MeNH2 adsorbed on bare NiAl(110), not dissociated, surface concentration 1.08E14 cm-2 by RPBE → shortest bond from adsorbate N to surface Al 2.15 Å